(3 1 0)-oriented cubic Mg2SiO4 surface (Fd-3m, cubic) by r2SCAN -> surface formation energy 1.81 J/m2
(1 0 0)-oriented orthorhombic SnAu2SeS2 surface (Cmc21, orthorhombic) by r2SCAN+rVV10 -> surface formation energy 0.19 J/m2
Ba2CdTe3 (Pnma), (101) surface by r2SCAN -> surface formation energy 0.36 J/m2
cubic CaZrF6 (Fm-3m), (100) surface by r2SCAN -> surface formation energy 0.34 J/m2
(1 1 1)-oriented monoclinic VGaO4 surface (P2/c, monoclinic) by r2SCAN -> surface formation energy 0.67 J/m2
(0 0 1)-oriented orthorhombic ZnNi3La4 surface (Pmm2, orthorhombic), nonmagnetic calculation by r2SCAN -> surface formation energy 0.60 J/m2
(0 2 3)-oriented orthorhombic Sc4SiS2 surface (Cmcm, orthorhombic) by r2SCAN -> surface formation energy 1.10 J/m2
(1 0 0)-oriented tetragonal NbRuO4 surface (I41md, tetragonal) by r2SCAN -> surface formation energy 1.08 J/m2
(0 0 1)-oriented tetragonal WSrO4 surface by r2SCAN -> surface formation energy 0.54 J/m2
(1 1 -1)-oriented monoclinic Cu2B2Se3S surface (C2, monoclinic) by r2SCAN -> surface formation energy 0.28 J/m2
Ag2F3 (R-3c), (01-18) surface by r2SCAN (remark: perhaps lowered by a distortion) -> surface formation energy 0.24 J/m2
(1 1 -1)-oriented monoclinic Ga3BN4 surface (Cm, monoclinic) by r2SCAN -> surface formation energy 1.39 J/m2
(0 1 1)-oriented D0a Cu3Ti surface by r2SCAN -> surface formation energy 2.01 J/m2
AuGa2 (Fm-3m), (110) surface by r2SCAN -> surface formation energy 0.82 J/m2
Ba3LaH8 (Pm-3m), (110) surface by r2SCAN -> surface formation energy 0.57 J/m2
(2 1 1)-oriented cubic Hg3Te2Br2 surface (I213, cubic) by r2SCAN+rVV10 -> surface formation energy 0.41 J/m2